Calculated properties

formula  symmetry  system  functional  remark  result
monoclinic Ir$_{2}$Cu$_{3}$Al$_{5}$  C2/m  neutral Al-on-Ir antisite (Al$_{\mathrm{Ir}}$), 30-atom cell  v2-sregTM  -  density of states within about 0.4 eV of the Fermi energy 0.276 states/eV per atom
cubic perovskite BaNbO$_{3}$  -  Ta substituting for Nb (Ta$_{\mathrm{Nb}}$), 1 in 8  optB88-vdW  doubtful: the k-mesh, or the interpolation on it, may be too coarse  density of states within about 0.4 eV of the Fermi energy 0.290 states/eV per atom
tetragonal Au$_{9}$CuIn$_{2}$  P4/mmm  Pt substituting for Au (Pt$_{\mathrm{Au}}$) (site 3 of 4), 1 in 18  PBEsol  -  density of states within about 0.4 eV of the Fermi energy 0.325 states/eV per atom
Nb  Im-3m  Fe substituting for Nb, 1 in 32  WC  -  density of states within about 0.4 eV of the Fermi energy 1.329 states/eV per atom
TiNb2Mo  Fm-3m  W substituting for Nb, 1 in 32  HSE06  -  density of states within about 0.4 eV of the Fermi energy 1.177 states/eV per atom
monoclinic Y$_{2}$PdGa  P2$_{1}$/m  neutral Pd-site vacancy (V$_{\mathrm{Pd}}$), 32-atom cell  HSE06  -  density of states within about 0.4 eV of the Fermi energy 0.531 states/eV per atom
Y4IrSi7  Cmmm  close pair  HSE06  -  density of states within about 0.4 eV of the Fermi energy 0.347 states/eV per atom
cubic TiCo$_{4}$Pt  F$\bar{4}$3m  neutral Co-site vacancy (V$_{\mathrm{Co}}$), 24-atom cell  r2SCAN  doubtful  density of states within about 0.4 eV of the Fermi energy 0.962 states/eV per atom; spin polarisation in the vicinity of the Fermi level -51.92 %; total spin magnetic moment of the cell 23.83 Bohr magnetons; maximum atom-resolved spin moment 1.899 Bohr magnetons
orthorhombic Si$_{5}$C$_{7}$  Pmm2  -  r2SCAN  -  density of states within about 0.4 eV of the Fermi energy 0.108 states/eV per atom
Ta2GaC  R3m  Zn substituting for Ga, 25% Zn  rSCAN  -  density of states within about 0.4 eV of the Fermi energy 0.294 states/eV per atom
triclinic RuIr$_{3}$Co$_{2}$  P$\bar{1}$  -  LDA  not the ground state  density of states within about 0.4 eV of the Fermi energy 1.329 states/eV per atom; spin polarisation in the vicinity of the Fermi level 0.26 %; maximum atom-resolved spin moment 0.457 Bohr magnetons
trigonal Ti$_{2}$Ni$_{3}$Si$_{4}$  P$\bar{3}$m1  Hf substituting for Ti (Hf$_{\mathrm{Ti}}$), 1 in 8  LDA  -  density of states within about 0.4 eV of the Fermi energy 0.427 states/eV per atom
cubic WMn$_{2}$Si  Fm$\bar{3}$m  Mo substituting for W (Mo$_{\mathrm{W}}$), 1 in 8  PBEsol  -  density of states within about 0.4 eV of the Fermi energy 0.490 states/eV per atom
orthorhombic RuAgO$_{3}$  Pmmm  -  HSE06  -  density of states within about 0.4 eV of the Fermi energy 0.202 states/eV per atom
tetragonal MgTiPdIn  P4mm  Cd substituting for In (Cd$_{\mathrm{In}}$), 1 in 8  r2SCAN  -  density of states within about 0.4 eV of the Fermi energy 0.725 states/eV per atom
orthorhombic CuPSe  Pnma  Zn substituting for Cu (Zn$_{\mathrm{Cu}}$), 1 in 8  r2SCAN  -  density of states within about 0.4 eV of the Fermi energy 0.187 states/eV per atom
rhombohedral MgY$_{3}$Sc$_{3}$Se$_{8}$  R$\bar{3}$m  neutral Y-site vacancy (V$_{\mathrm{Y}}$), 30-atom cell  LDA  -  density of states within about 0.4 eV of the Fermi energy 0.285 states/eV per atom
tetragonal MoGe$_{2}$  -  Lu substituting for Mo (Lu$_{\mathrm{Mo}}$), 1 in 9  rev-vdW-DF2  -  density of states within about 0.4 eV of the Fermi energy 0.299 states/eV per atom
triclinic SnSi$_{6}$C$_{2}$Ge$_{5}$  P1  -  r2SCAN  -  density of states within about 0.4 eV of the Fermi energy 0.083 states/eV per atom
tetragonal Ca$_{5}$SbP$_{2}$  I4/mcm  -  vdW-DF3-opt2  -  density of states within about 0.4 eV of the Fermi energy 0.287 states/eV per atom
rhombohedral Ta$_{2}$RuCoSi$_{2}$  R$\bar{3}$m  -  rev-vdW-DF2  -  density of states within about 0.4 eV of the Fermi energy 0.695 states/eV per atom
CaRuPd2Ga4  R-3m  Sr substituting for Ca, 1 in 4  HSEsol  -  density of states within about 0.4 eV of the Fermi energy 0.292 states/eV per atom
Hf2Ti2Cr3N7  R3m  C substituting for N (site 6 of 7), 4.76% C  PBEsol  -  density of states within about 0.4 eV of the Fermi energy 0.328 states/eV per atom; spin polarisation in the vicinity of the Fermi level -20.58 %; total spin magnetic moment of the cell 17.3 Bohr magnetons; maximum atom-resolved spin moment 1.955 Bohr magnetons
orthorhombic CaLa$_{3}$Pt$_{2}$  Pmc2$_{1}$  neutral La-site vacancy (V$_{\mathrm{La}}$) (site 1 of 3), 24-atom cell  HSE06  -  density of states within about 0.4 eV of the Fermi energy 0.730 states/eV per atom